Computed values

Within PBE, WMoIrO9 in P4mm, no. 99 (remark: doubtful: the average over energy may be far from the value at the Fermi level itself, and can even change the other way) is found to have a near-Fermi-level density of states (DOS, window half-width ≈ 0.4 eV) of 0.297 states/eV per atom.
ordered Ba0.5Sr0.5TaO3 in P4/mmm, no. 123 was studied in PBE, where its heat of formation equals -2.88 eV/atom.
ZnSiO3 in Ibam, no. 72 (-0.75% strain applied along the [100] axis) was studied in PBEsol, where its calculated direct band gap equals 3.578 eV.
Within PBE, ordered In0.25Al0.75As in R3m, no. 160 ((0001) biaxial strain, ε∥ = +1.6%, ε⊥ = 0) is found to have an orientationally averaged effective hole mass (harmonic average) of 0.157 m₀, an elastic strain energy of 5.809 meV/atom and a mean in-plane stress σ∥ (positive = tensile) of 2.268 GPa.
Within WC, HfSiC2 in P3m1, no. 156 (+1.5% equibiaxial strain in (0001)) is found to have a calculated direct band gap of 0.900 eV.
Within r2SCAN+D4, Li4AsH in I4_1/a, no. 88 (remark: without LO-TO splitting) is found to have a highest-frequency Γ mode without LO–TO splitting of 927 cm-1.
Within MACE-MPA-0+D3(BJ) (machine-learned potential), YAlS3 in R32, no. 155 (remark: without LO-TO splitting) is found to have a highest-frequency Γ mode without LO–TO splitting of 364 cm-1.
Within PW91, CsMn2P2 in I4/mmm, no. 139 (-0.8% equibiaxial strain in (001)) is found to have a total magnetic moment per atom of 0.70 Bohr magnetons per atom.